Calculated properties

* MnPd3O8 (space group P2/m): r2SCAN formation enthalpy -0.83 eV/atom
* B2 ZrRu: r2SCAN bulk modulus 193 GPa
* ordered MgTe0.25Se0.75 (space group Pmn2_1): r²SCAN+rVV10 calculated Eg 3.18 eV
* CuMg2AlSe4 (space group I-42m): r2SCAN crystallographic density Dx 3.95 g/cm^3, formation energy ΔEcp relative to the most competing phases 18 meV/atom, energy of cohesion 3.72 eV/atom
* Ruddlesden–Popper Sr3V2O7: a test of r²SCAN+U's magnetic order (no splitting calculated) (remark: not an altermagnet) average altermagnetic splitting ⟨ΔE⟩ from HSE06 0.000 eV
* Sr2BiOsO6 (space group C2/m): r2SCAN bulk modulus 140 GPa
* Fr2K4Co2O5 (space group P42/mnm): r²SCAN+rVV10 net spin moment 0.00 μB per atom
* RhSn2 (space group I4/mcm): r2SCAN bulk modulus 123 GPa